DFT results

Crystal; Symmetry; System; Functional; Remark; Result
rock-salt SnSe; Fm-3m; niobium-on-tin substitution (Nb_Sn), doped with 25% niobium; optB88-vdW; doubtful: the moment doesn't fit the electron count, so bands are partly filled on this k-mesh; calculated HOMO-LUMO gap 0.000 eV
GeBi₄Te₇; P-3m1; lithium-on-bismuth substitution (Li_Bi) (site 2 of 2), doped with 25% lithium; r2SCAN+SOC; -; calculated HOMO-LUMO gap 0.000 eV
CaCrF6; R-3; neutral F vacancy, 32-atom cell; LC-ωPBE; -; "calculated HOMO-LUMO gap 6.890 eV; M_tot per cell 9 Bohr magnetons; max. atomic spin moment ms 2.466 Bohr magnetons"
BiSb₁₁Te₁₂; Pm; closely spaced dopants; r2SCAN+D3(BJ); -; calculated HOMO-LUMO gap 0.024 eV
Ge₅Si₇; P2; bismuth-on-germanium substitution (Bi_Ge) (site 1 of 3), substitution level 1/10; GFN1-xTB (tight binding); -; calculated HOMO-LUMO gap 0.000 eV
Ca₃ZnO₄; Pmn2₁; nitrogen-on-oxygen substitution (N_O) (site 3 of 3), substitution level 1/16; HSE06; -; "calculated HOMO-LUMO gap 2.321 eV; M_tot per cell 1 Bohr magnetons; max. atomic spin moment ms 0.706 Bohr magnetons"
ThCdNAs; R-3m; neutral arsenic-site vacancy (V_As), calculated in a cell of 32 atoms; HSE06; -; calculated HOMO-LUMO gap 0.000 eV
Sr₂AgO₂Br; R-3m; lead-on-silver substitution (Pb_Ag), substitution level 1/4; CAM-B3LYP; -; "calculated HOMO-LUMO gap 3.337 eV; M_tot per cell 1 Bohr magnetons; max. atomic spin moment ms 0.249 Bohr magnetons"
Rb₄HfTe₄; I-42m; phosphorus-on-tellurium substitution (P_Te), substitution level 1/16; DSH; -; "calculated HOMO-LUMO gap 2.198 eV; M_tot per cell 1 Bohr magnetons; max. atomic spin moment ms 0.455 Bohr magnetons"
La₅Ru₃Al₂; I2₁3; neutral aluminum self-interstitial (Alᵢ), calculated in a cell of 40 atoms; HSE06; -; calculated HOMO-LUMO gap 0.000 eV
Ge; -; -; optB88-vdW; -; calculated HOMO-LUMO gap 0.000 eV
Ag₆SiSO₈; I4₁/amd; niobium-on-silver substitution (Nb_Ag) (5-fold site), substitution level 1/12; r²SCAN; -; calculated HOMO-LUMO gap 0.000 eV